{"compound": "Ta-Ru compound TaRu", "space_group": "P4/mmm, no. 123", "system": "+1.5% uniaxial strain along [001], other dimensions held", "method": "WC", "density of electronic states g(E) within roughly 0.2 eV on either side of the Fermi level [states/eV per atom]": 1.024, "average band velocity magnitude at EF [10⁵ m/s]": 4.816}
{"compound": "Mn-Ir-Ga-Al compound Mn2Ir4GaAl", "space_group": "P4/mmm, no. 123", "method": "r2SCAN+rVV10", "density of electronic states g(E) within roughly 0.2 eV on either side of the Fermi level [states/eV per atom]": 0.557, "spin polarisation of the electronic states near the Fermi level [%]": 87.99, "isotropic shear modulus μ (Hill approximation) [GPa]": 114.5, "aggregate Young's modulus Y (VRH) [GPa]": 297.5, "C11 [GPa]": 425.1, "C12 [GPa]": 117.9}
{"compound": "6R-TaSe2", "space_group": "R3m", "system": "at 1.5 GPa", "method": "OFR2", "density of electronic states g(E) within roughly 0.2 eV on either side of the Fermi level [states/eV per atom]": 0.608}
{"compound": "scandium palladium antimonide Sc2PdSb3", "space_group": "P-4m2, no. 115", "system": "-0.75% biaxial strain in the (001) plane", "method": "HSE", "density of electronic states g(E) within roughly 0.2 eV on either side of the Fermi level [states/eV per atom]": 0.415}
{"compound": "alpha′-InAg3", "space_group": "Pm-3m, no. 221", "system": "+1.2% uniaxial strain along [110]", "method": "vdW-DF-cx", "density of electronic states g(E) within roughly 0.2 eV on either side of the Fermi level [states/eV per atom]": 0.296, "average band velocity magnitude at EF [10⁵ m/s]": 12.25, "strain energy [meV/atom]": 0.449, "uniaxial stress σ (positive in tension) [GPa]": 0.639}
{"compound": "Y4Si5Ge", "space_group": "C2/m, no. 12", "method": "LDA (VWN)", "density of electronic states g(E) within roughly 0.2 eV on either side of the Fermi level [states/eV per atom]": 0.286}
{"compound": "Mn-Fe compound Mn5Fe", "space_group": "Cm, no. 8", "system": "-1.6% biaxial strain in the (100) plane", "method": "r²SCAN", "density of electronic states g(E) within roughly 0.2 eV on either side of the Fermi level [states/eV per atom]": 1.158, "strain energy [meV/atom]": 9.346, "average in-plane stress (σxx + σyy)/2 (tensile > 0) [GPa]": -9.301}
{"compound": "Rh2AuGe", "space_group": "Fm-3m", "system": "on the lattice of Rh2CuGe", "method": "DFT-LDA", "density of electronic states g(E) within roughly 0.2 eV on either side of the Fermi level [states/eV per atom]": 0.501, "average band velocity magnitude at EF [10⁵ m/s]": 4.205}
{"compound": "Ag-Cu compound Ag3Cu", "space_group": "Pmmn, no. 59", "method": "GGA-PBEsol", "density of electronic states g(E) within roughly 0.2 eV on either side of the Fermi level [states/eV per atom]": 0.304, "isotropic shear modulus μ (Hill approximation) [GPa]": 34.02, "aggregate Young's modulus Y (VRH) [GPa]": 93.67, "Hill-averaged Poisson ratio": 0.377, "longitudinal sound velocity vl (polycrystalline) [km s⁻¹]": 4.061, "shear sound speed (polycrystalline) [km s⁻¹]": 1.807}
{"compound": "SrPd2AsP3", "space_group": "Imm2", "system": "-0.8% biaxial strain in the (010) plane", "method": "GGA-PBEsol", "density of electronic states g(E) within roughly 0.2 eV on either side of the Fermi level [states/eV per atom]": 0.183, "strain energy [meV/atom]": 1.432, "average in-plane stress (σxx + σyy)/2 (tensile > 0) [GPa]": -1.532}
{"compound": "Zr2Pt6B", "space_group": "Fm-3m", "system": "on the lattice of V2Pt6B", "method": "HSE", "density of electronic states g(E) within roughly 0.2 eV on either side of the Fermi level [states/eV per atom]": 0.728}
{"compound": "Ti-Cu-Ga compound Ti5Cu3Ga2", "space_group": "P3m1, no. 156", "method": "GGA-PBEsol", "density of electronic states g(E) within roughly 0.2 eV on either side of the Fermi level [states/eV per atom]": 0.810, "spin polarisation of the electronic states near the Fermi level [%]": -1.62, "largest on-site spin moment [Bohr magnetons]": 0.176}